LiPd in R-3m by DFT (r2SCAN) => r2SCAN electron-phonon resistivity at 300 K in the lowest-resistivity direction 2.30 uOhm cm, maximum-to-minimum directional resistivity ratio from the r²SCAN functional 4.45, resistivity due to phonon scattering at 77 K, calculated with Ziman's formula 0.49 uOhm cm, phonon-limited (1/ρ)(dρ/dT) at T = 300 K from r2SCAN 0.37 % per K, Drude momentum relaxation time at T = 300 K calculated with r²SCAN 40.7 fs, r2SCAN plasma frequency 6.22 eV
LiMgPd2 in Fm-3m by DFT (r2SCAN) => r2SCAN electron-phonon resistivity at 300 K in the lowest-resistivity direction 2.99 uOhm cm, maximum-to-minimum directional resistivity ratio from the r²SCAN functional 1, phonon contribution to the resistivity at 77 K (Ziman formula, r2SCAN meta-GGA) 0.51 uOhm cm, phonon-limited (1/ρ)(dρ/dT) at T = 300 K from r2SCAN 0.371 % per K, Drude momentum relaxation time at T = 300 K calculated with r²SCAN 37.0 fs, r2SCAN plasma frequency 6.64 eV
Li2PdAl in F-43m by DFT (r2SCAN) => r2SCAN electron-phonon resistivity at 300 K in the lowest-resistivity direction 7.62 uOhm cm
CaRu2As2 in I4/mmm by DFT (r2SCAN) => r2SCAN electron-phonon resistivity at 300 K in the lowest-resistivity direction 15.91 uOhm cm, maximum-to-minimum directional resistivity ratio from the r²SCAN functional 1.76, resistivity due to phonon scattering at 77 K, calculated with Ziman's formula 3.82 uOhm cm, phonon-limited (1/ρ)(dρ/dT) at T = 300 K from r2SCAN 0.36 % per K, Drude momentum relaxation time at T = 300 K calculated with r²SCAN 15.0 fs, r2SCAN plasma frequency 3.82 eV